First-principles data

When Zr2ScMg (space group #99) is calculated with MACE-MPA-0 (machine-learned potential), the shear modulus (Hill average) is 31.02 GPa, the Young's modulus (Hill average) is 79.20 GPa, the elastic constant C11 is 120.8 GPa, the elastic constant C12 is 14.92 GPa, the elastic constant C13 is 49.13 GPa and the elastic constant C33 is 68.12 GPa.